Compound & Symmetry & System & Functional & Remark & Result & experiment \\
\hline
calcium manganese oxide CaMnO$_3$ & R$\bar{3}$, no. 148 & (0001) face & r2SCAN+U & - & specific surface energy 0.88 J m-2 & - \\
CaNd$_2$Sc$_4$Te$_8$Y & C2/m, no. 12 & no spin & r²SCAN & - & volume 28.3 Å3/atom & - \\
Sr3Ga2As4 & C2/c & - & r2SCANh & - & volume 27.0 Å3/atom & - \\
titanium tantalum boride TiTaB$_2$ & P2$_1$/m, no. 11 & (11$\bar{2}$) face & r²SCAN & - & E$_{vac}$ − E$_F$ 3.96 eV & - \\
ordered Ge$_{0.25}$Si$_{0.75}$ & R$\bar{3}$m, no. 166 & - & Boltzmann equation in the hybrid HSE06 & - & coherence fraction κ$_C$/κ$_L$ at 300 K (HSE06, BTE) 0.00 %; anisotropy factor κ$_{lat}$(max)/κ$_{lat}$(min) at T = 300 K from the BTE with the HSE06 hybrid functional 1.61; lowest directional lattice thermal conductivity at 300 K from the Boltzmann transport equation with HSE06 46.95 W/(m·K); mean frequency-normalised phonon linewidth at 300 K from HSE06 Boltzmann transport 0.30 %; HSE06 lattice thermal conductivity κ$_{lat}$ at 300 K, averaged over x, y and z 66.1 W/(m·K) & Ge0.25Si0.75 (alloy, amorphous): thermal conductivity = 0.76 W/(m K) (film, differential 3-omega) \\
mercury telluride HgTe$_9$ & C2, no. 5 & - & r2SCAN+rVV10 & - & formation energy per atom -0.03 eV per atom & - \\
ordered Hf$_2$Te$_{0.5}$S$_{0.5}$ & P6$_3$/mmc, no. 194 & - & isotropic Eliashberg theory in r2SCAN & - & superconducting critical temperature T$_c$ (isotropic Migdal–Eliashberg, r2SCAN) 0.0 K & - \\
CsCoGe2O6 & P-31m & - & r2SCAN+U & - & crystal density 4.78 g/cm³; energy above the lowest-energy combination of other phases -33 meV/atom & - \\
Ta4WGa3C & P6322 & (11-22) surface & r²SCAN & - & E$_{vac}$ − E$_F$ 4.48 eV & - \\
yttrium cobalt boride YCo$_4$B & P6/mmm, no. 191 & - & r²SCAN & the magnetic order is undecided & net spin moment 0.75 μ_B/atom & saturation moment per atom = 0.442 μB (CeCo4B type, 4.2 K) \\
Cu$_6$AgAu$_6$ intermetallic & I4/mmm, no. 139 & - & r2SCAN, from the Fermi surface & - & average unscreened plasma frequency 7.74 eV & - \\
MoO$_{22}$Sn$_2$Sr$_2$V$_4$W & P1, no. 1 & - & DD-RSH-CAM with spin-orbit coupling & - & calculated excess of the smallest direct bandgap over the fundamental bandgap at the DD-RSH-CAM level 0.04 eV & - \\
FeHO$_2$ & R3m, no. 160 & - & HSE06 & - & calculated band gap 3.63 eV & - \\
AuGa5Te8 & P-42m & temperature: 300 & Boltzmann equation in PET-MAD, on a structure that the potential relaxed and DFT didn't & - & mean phonon thermal conductivity κ$_{ph}$ at 300 K from the Peierls-Boltzmann equation with a learned interatomic potential 0.58 W/(m·K); lattice thermal conductivity (LTC) along the highest-LTC direction, MLFF-based BTE, 300 K 0.78 W/(m·K); lowest directional lattice thermal conductivity at 300 K from the Boltzmann transport equation with a machine-learning interatomic potential 0.20 W/(m·K); κ$_L$,max/κ$_L$,min at 300 K (MLIP, BTE) 3.97; mean lattice contribution to the thermal conductivity at 300 K with all elements monoisotopic (Boltzmann equation, machine-learnt potential) 0.59 W/(m·K); mean relative phonon linewidth at 300 K (BTE, machine-learning potential) 6.69 % & - \\
Fe$_8$NiPd$_3$ intermetallic & P4/mmm, no. 123 & (001) face & r²SCAN & - & specific surface energy 1.99 J m-2 & - \\
cesium lead silicide Cs$_2$PbSi & P$\bar{4}$2c, no. 112 & - & HSE06 & - & net spin moment 0.00 μ_B/atom & - \\